Computed values

At the r2SCAN+D3(BJ) level, trigonal TiPtSe3Te in P3m1, no. 156 (with the lattice vectors of HfPtSe3Te) shows a calculated E_gap of 0.0 eV.